Calculated properties

At the DFT-PBE level, a sheet of GeInSbTe4 (on the lattice of GeBiSbTe4) shows a mean distance to the nearest neighbour of 2.976 Å, a height between the outermost atoms of 10.53 Å and a mean distance from the In site to its 6 nearest neighbours of 3.054 Å.